We ran DFT (PBEsol) on Lu substituting for Nb in NbS (space group P3m1) (1 in 18) and found that its substitutional energy is -1.38 eV.
We ran DFT-LDA on the (100) surface of orthorhombic Au1 Rb1 Se1 (space group Cmcm, orthorhombic) (t_film = 13.5 Å) (remark: doubtful: it includes the strain energy of another functional's geometry) and found that its surface energy per unit area is 0.23 J/m².
We ran DFT (r2SCAN) on Sn incorporated on the Al sublattice (site 3 of 3) in tetragonal Al5 Ba1 Sc4 (space group P4/mmm, tetragonal) (1 in every 20 substituted) and found that its substitutional energy is 0.05 eV.
When cubic Ni3 Se4 V1 (space group P-43m, cubic) is calculated with DFT (r2SCAN), the electronic density of states near the Fermi level (within about 0.4 eV) is 0.850 states/eV per atom.
When the (10-10) surface of Sc2C (space group P-3m1) (8.5 Å film) is calculated with hybrid DFT (HSE06), the computed energy band gap is 0.00 eV.
We ran DFT (PBEsol) on Fe incorporated on the Cu sublattice in cubic Cu1 Ni1 Ti1 Zn1 (space group F-43m, cubic) (1 in every 8 substituted) and found that its substitutional energy is -0.37 eV.
We ran hybrid DFT (HSE06) on a neutral vacancy on the Ge sublattice (site 1 of 2) in tetragonal Ge5 N8 Zr1 (space group I-4, tetragonal) (28-atom host supercell, chemical potentials taken from the elemental phases) (remark: doubtful: it includes the strain energy of another functional's geometry) and found that its defect formation enthalpy ΔHf is 8.28 eV.
We ran MN12-SX on monoclinic Mg2 Se1 Te3 Zn2 (space group Pm, monoclinic) and found that its computed energy band gap is 2.44 eV.
When Ir substituting for Co (13-fold site) in Fe7Co5Pd2 (space group P4/mmm) (20% Ir) is calculated with DFT (PBEsol), the a-axis length is 2.720 Å, the lattice constant c is 22.52 Å, the average distance from the dopant site to its 13 nearest neighbors is 2.684 Å and the ΔV/V (per-atom volumes) is 2.180 %.
We ran DFT (r2SCAN) on tetragonal Ag3 K2 Li1 O8 V2 (space group P-4, tetragonal) (remark: doubtful: it relaxed to a cell whose proportions differ from the given one's by over 8%) and found that its electron band mass is 0.96 m_0.
When the (10-10) surface of hexagonal Ir3 Ti1 (space group P63/mmc, hexagonal) (t_film = 9.5 Å) is calculated with hybrid DFT (HSE06) (remark: doubtful), the electronic density of states near the Fermi level (within about 0.2 eV) is 0.508 states/eV per atom.
When a neutral vacancy on the Y sublattice in tetragonal Cu1 Ga2 Rh4 Y1 (space group P4/mmm, tetragonal) (32-atom host supercell, chemical potentials taken from the elemental phases) is calculated with DFT (r2SCAN), the defect formation enthalpy ΔHf is 3.84 eV.
We ran HSE12s on ZrRu3C (space group Pm-3m) and found that its electronic density of states near the Fermi level (within about 0.4 eV) is 0.208 states/eV per atom.
We ran GW (G₀W₀@r2SCAN) on monoclinic As4 Mg1 (space group P21/c, monoclinic) and found that its computed energy band gap is 0.73 eV.
When a neutral Bi-on-In antisite in MgInBi (space group F-43m) (24-atom cell, from the pure elements) is calculated with DFT (r2SCAN) (remark: doubtful), the defect formation enthalpy ΔHf is 0.69 eV.
When the (010) surface of monoclinic ordered ZnSe0.2Te0.8 (space group Cm, monoclinic) (t_film = 6.4 Å) is calculated with DFT (PBEsol), the electron affinity is 3.79 eV.
When Bi incorporated on the Sb sublattice (next to 4 Ga) in trigonal Al1 Ga2 Sb3 (space group P31m, trigonal) (1 in every 18 substituted) is calculated with PBEsol0, the computed largest energy gap near the Fermi level is 1.393 eV and the computed highest occupied to lowest unoccupied eigenvalue gap is 1.393 eV.
When a neutral vacancy on the Sb sublattice in trigonal Ba6 Rh1 Sb2 (space group P31m, trigonal) (cell size N_atoms = 27) is calculated with HSE12s, the electronic density of states near the Fermi level (within about 0.4 eV) is 0.813 states/eV per atom.
We ran hybrid DFT (HSE06) on a neutral Xe interstitial in BaOs4Sb12 (space group Im-3) (34-atom cell) (remark: doubtful: the cell, or its vacuum, may be too small for this result) and found that its electronic density of states near the Fermi level (within about 0.4 eV) is 0.233 states/eV per atom.
We ran DFT (r2SCAN) on the (100) surface of monoclinic N2 V1 Zr2 (space group C2/m, monoclinic) (t_film = 9.0 Å) and found that its electronic density of states near the Fermi level (within about 0.2 eV) is 0.342 states/eV per atom and its electron spin polarization in an energy window around EF is 12.35 %.
We ran SevenNet-l3i5 (machine-learned potential) on Se incorporated on the O sublattice (next to 1 Nb and 2 Ru) in tetragonal Nb1 O4 Ru1 (space group P-421m, tetragonal) (1 in every 16 substituted) and found that its substitutional energy is 3.40 eV.
We ran DFT-LDA on Si incorporated on the P sublattice in monoclinic Fe1 P1 S1 (space group P21/c, monoclinic) (doped with 25% silicon) (remark: doubtful) and found that its total spin moment ms of the cell is 0.477 μB and its largest single-site spin moment (m_max) is 0.230 μB.
When a slab cut parallel to the (0001) plane of Cr1 Cu3 Pd3 (around 11 Å in thickness, indices relative to the ordered structure's axes, outermost Cr exchanged for Mn) is calculated with DFT (r2SCAN), the magnetization M is 0.65 μ_B/atom.
We ran MACE-MPA-0 (machine-learned potential) on tetragonal Hf5 Nb1 Rh4 (space group P4/mmm, tetragonal) and found that its cell volume per atom is 18.0 Å^3/atom.
When the (110) surface of cubic Nb1 Ru2 Zr1 (space group Fm-3m, cubic) (t_film = 9.0 Å) is calculated with hybrid DFT (HSE06) (remark: doubtful: it includes the strain energy of another functional's geometry), the surface energy per unit area is 1.99 J/m².
When the (100) surface of orthorhombic Bi1 Ca1 Li1 (space group Pnma, orthorhombic) (t_film = 11.5 Å) is calculated with vdW-DF-C09, the electron affinity is 2.45 eV.
When Br incorporated on the B sublattice (next to 2 C) in boron carbide (B13C2) (1 in every 26 substituted) is calculated with PET-OMAD-S (machine-learned potential), the substitutional energy is 4.52 eV.
We ran DFT (r2SCAN) on O substituting for N (site 1 of 2) in Zr4AlN3 (space group P63/mmc) (1 in 18) and found that its a-axis length is 3.241 Å, its lattice constant c is 25.03 Å, its average distance from the dopant site to its 6 nearest neighbors is 2.385 Å and its ΔV/V (per-atom volumes) is 0.108 %.
When Au substituting for Pt (site 3 of 5) in Pt7Cu5 (space group C2) (1 in 21) is calculated with hybrid DFT (HSE06) (remark: doubtful: it includes the strain energy of another functional's geometry), the substitutional energy is 0.27 eV.
When Cl incorporated on the S sublattice (site 1 of 3) in trigonal Nb1 S3 Se5 W3 (space group P3m1, trigonal) (1 in every 9 substituted) is calculated with rVV10, the substitutional energy is 0.92 eV.
When I incorporated on the Te sublattice in tetragonal ordered YTe0.5Se0.5 (space group P4mm, tetragonal) (1 in every 8 substituted) is calculated with r2SCAN+SOC (remark: doubtful: it includes the strain energy of another functional's geometry), the substitutional energy is 1.21 eV.
We ran DD-r2SCANH on tetragonal Ag3 I4 Li1 (space group I-42m, tetragonal) and found that its computed largest energy gap near the Fermi level is 3.961 eV and its computed highest occupied to lowest unoccupied eigenvalue gap is 3.961 eV.